[DFT (r2SCAN)] Ta3B4 (space group Immm) (remark: not checked against measurements): combined area of the spin-up and spin-down Fermi surfaces = 28.8 Å⁻², Fermi velocity averaged over the Fermi surface = 8.12 ×10⁵ m/s, density of states at the Fermi level = 0.242 states/(eV atom)
[hybrid DFT (HSE06)] α-WB (remark: not checked against measurements): combined area of the spin-up and spin-down Fermi surfaces = 28.7 Å⁻², Fermi velocity averaged over the Fermi surface = 8.45 ×10⁵ m/s, density of states at the Fermi level = 0.236 states/(eV atom)
[hybrid DFT (HSE06)] ScPtGa (space group Pnma) (remark: not checked against measurements): combined area of the spin-up and spin-down Fermi surfaces = 22.0 Å⁻², Fermi velocity averaged over the Fermi surface = 7.27 ×10⁵ m/s, density of states at the Fermi level = 0.353 states/(eV atom)
[LAK] CaAg2 (space group Imma) (remark: not checked against measurements): combined area of the spin-up and spin-down Fermi surfaces = 20.2 Å⁻², Fermi velocity averaged over the Fermi surface = 8.66 ×10⁵ m/s, density of states at the Fermi level = 0.347 states/(eV atom)
[r²SCAN + spin-orbit coupling] YCoGe2 (space group Cmcm) (remark: not checked against measurements): combined area of the spin-up and spin-down Fermi surfaces = 22.4 Å⁻², Fermi velocity averaged over the Fermi surface = 5.93 ×10⁵ m/s, density of states at the Fermi level = 0.422 states/(eV atom)
[RPBE] Sc3OsC4 (space group Immm) (remark: not checked against measurements; the lattice has imaginary phonons at 295 K in one or more functionals): combined area of the spin-up and spin-down Fermi surfaces = 17.2 Å⁻², Fermi velocity averaged over the Fermi surface = 4.38 ×10⁵ m/s, density of states at the Fermi level = 0.308 states/(eV atom)